## indium molybdenum selenide (InMo$_3$Se$_3$) (P6$_3$/m)
r2SCAN+rVV10 results
T$_{vis}$ of a 10 nm film: 19 %
hyperbolic bandwidth: 0.34 eV
average interband contribution to Im(ε) in the 800–2500 nm range: 1.2

## FeCr2O4 (I41/amd)
r2SCAN+U results
m*$_{DOS}$ (electrons): 1.5 m_0
effective density of states for electrons at T = 300 K: 4.7e+19 cm^-3
gap to the next-higher conduction band in the same spin channel: 0.00 eV
ΔE from CBM to opposite-spin CBM: 0.18 eV
hole effective mass m$_p$*: 6.6 m_0
hole density-of-states effective mass: 15 m_0

## SrTiGeO$_5$ (P2$_1$/c)
r2SCAN results
magnitude of the Ti quadrupole coupling constant: 50.4 MHz
max. NQR freq. (Ti): 10.7 MHz
electric field gradient V$_{zz}$ at Ge: 1.71 ×10²¹ V/m²
quadrupole asymmetry parameter for germanium: 0.62
magnitude of the Ge quadrupole coupling constant: 8.10 MHz
max. NQR freq. (Ge): 1.31 MHz

## lanthanum gold indium telluride (La$_2$AuInTe$_5$) (Cmc2$_1$)
r2SCAN+rVV10 shifted to the HSE06 gap results
n$_∞$: 3.51
electronic dielectric constant: 12.3
RI at 589 nm: 4.15
long-wavelength Δn: 0.158
birefringence value (Δn) at λ = 589 nm: 0.246
direct-transition absorption onset at α = 1 × 10⁴ cm⁻¹: 0.97 eV